Calculated properties

An Os-on-Ga substitution in GaN (gallium nitride) (charge +3, spin 1, about C3v symmetry, nucleus: Ga with 4 N at 1.94 to 1.96 Å, 4.55 Å from the atom with the most spin, mean of 3 alike) was studied in DFT-HSE06 (remark: the sign means little, as η is near 1), where its ⁶⁹Ga quadrupole coupling constant equals -6.22 MHz and its EFG asymmetry parameter η equals 0.98.

Within DD-PBE0 on HSE06 geometries, a defect pair of a Li-on-Ga substitution and a N-on-O substitution in beta-Ga₂O₃ (space group C2/m, No. 12) (charge +1, spin 1, on the Ga site with 4 O at a mean 1.84 Å and the O site with 3 Ga at a mean 1.91 Å, about C1 symmetry, nucleus: Ga with 4 O at 1.83 to 1.85 Å, 3.99 Å from the atom with the most spin) is found to have a ⁶⁹Ga quadrupole coupling constant of 16.8 MHz and an integrated spin magnetization in the atom's Voronoi volume of 0.002 electrons.

Within r2SCAN on HSE06 geometries, a defect pair of a Ga-on-Al substitution and an Y-on-Al substitution in α-Al₂O₃ (space group R3̄c, No. 167) (charge -1, spin 1/2, about C1 symmetry, nucleus: Ga with 4 O at 1.88 to 2.23 Å, part of the defect and with the most spin) (remark: this charge is never the stable one; the sign means little, as η is near 1) is found to have a ⁶⁹Ga quadrupole coupling constant of 28.7 MHz.

Ga on Zr's site in monoclinic ZrO2 (space group P21/c) (charge 0, spin 1/2, about C1 symmetry, nucleus: Ga with 6 O at 1.91 to 2.16 Å, part of the defect, 2.16 Å from the atom with the most spin) was studied in DFT-HSE06 (remark: a lower, rearranged state exists), where its ⁶⁹Ga quadrupole coupling constant equals 24.3 MHz, its EFG asymmetry parameter η equals 0.42, its integrated spin magnetization in the atom's Voronoi volume equals -0.007 electrons, its s-orbital spin population in the atom's PAW sphere equals -0.002 electrons, its atomic p spin population ρp (PAW sphere) equals -0.005 electrons and its Nd↑ − Nd↓ in the atom's PAW sphere equals -0.001 electrons.

Ga on Al's site next to a vacancy of Al in wurtzite AlN (space group P63mc) (charge -2, spin 1/2, about Cs symmetry, nucleus: Ga with 4 N at 1.91 to 1.95 Å, part of the defect, 1.92 Å from the atom with the most spin) was studied in r2SCAN on HSE06 geometries, where its ⁶⁹Ga quadrupole coupling constant equals -15.2 MHz and its integrated spin magnetization in the atom's Voronoi volume equals -0.004 electrons.

Within PBEsol on HSE06 geometries, a defect pair of Ga on the Zn site and a Li-on-Zn substitution in InGaZnO₄ (indium gallium zinc oxide) (space group P2/m, No. 10) (Ga and Zn ordered in rows, charge +1, spin 1/2, about C1 symmetry, nucleus: Ga with 5 O at 1.87 to 2.15 Å, part of the defect, 4.14 Å from the atom with the most spin) is found to have a ⁶⁹Ga quadrupole coupling constant of 7.94 MHz and an integrated spin magnetization in the atom's Voronoi volume of 0.000 electrons.